Computed values

Sn2SiGeO8 (#1) by PBE => formation energy referenced to the C2 phases of SnSiO4 and SnGeO4 3.761 meV per atom